Formula  Symmetry  Functional  Magnetization M [μB/atom]
CaBi2ScO6  R3  r²SCAN  0.10